First-principles data

| Compound | Case | Theory | Remark | ΔEb (positive if bound) with respect to F_i 6.0 Å deep in the Al0.25Ga0.75N, EF at midgap(Al0.25Ga0.75N) [eV] | Binding energy (positive if bound) relative to interstitial F 6.0 Å into the Al0.25Ga0.75N, Fermi level at the CBM of Al0.25Ga0.75N [eV] |
|---|---|---|---|---|---|
| nitrogen dangling bond with two Ga neighbours and one Al neighbour plus an added F atom, near the interface of Si3N4 grown on the polar faces of Al0.25Ga0.75N | 1.1 Å deep in Al0.25Ga0.75N, interface 2, N-face (000-1) Al0.25Ga0.75N/Si3N4 | r2SCAN meta-GGA | one site in one model; the site was built around H, so may be tight; a lower structure may be missing; the passivant doesn't stay bonded at the defect; the defect moves or rebonds away from this site; not checked against measurements | 0.80 | 0.74 |